DFT results

At the r²SCAN+rVV10 level, C7H8CdN4O5S (space group P2_1) shows a distance to the next valence band of 0.00 eV.
According to r²SCAN+rVV10, WBaS4 (space group P2_1/c) has a distance to the next valence band of 0.07 eV.